DFT results

With r²SCAN, we obtain for B_{N} in c-BN (net spin 1 μB at charge -1 and 0 μB at charge -2) (remark: such energies were too low in their lab check) a vertical optical emission energy, conduction band to defect, charge -1 before capture of 0.94 eV, an E_opt (vertical), electron photoionization to the conduction band from charge -2 of 2.42 eV, a vertical photoluminescence energy for hole capture at charge -2 of 2.57 eV and a vertical photoionization energy for hole emission from charge state -1 of 4.05 eV.

Calculations on Ta on Zr's site in monoclinic ZrO2 in P21/c (net spin 0 μB at charge +1 and 1 μB at charge 0) with r²SCAN (remark: the host also self-traps holes; such energies were too low in their lab check) yield a vertical photoluminescence energy for hole capture at charge 0 of 3.20 eV.

Calculations on the H_{i}–Li_{Ga} pair in monoclinic Ga2O3 (on the Ga site with 4 O neighbours at a mean 1.84 Å, net spin 1 μB at charge 0 and 0 μB at charge -1) with DD-r2SCAN (remark: the host also self-traps holes; such values missed their lab check) yield a vertical photoluminescence energy for hole capture at charge -1 of 0.84 eV and a vertical photoionization energy for hole emission from charge state 0 of 3.59 eV.

With HSE, we obtain for the H_{i}–Ga_{Si} pair in 4H-SiC (on the quasi-cubic site of Si, net spin 1 μB at charge -1 and 0 μB at charge -2) (remark: one charge is never the lowest (negative U); the pair isn't bound at some charges; such energies were too low in their lab check) a vertical optical emission energy, conduction band to defect, charge -1 before capture of 0.71 eV, an E_opt (vertical), electron photoionization to the conduction band from charge -2 of 2.17 eV, a vertical photoluminescence energy for hole capture at charge -2 of 0.97 eV and a vertical photoionization energy for hole emission from charge state -1 of 2.43 eV.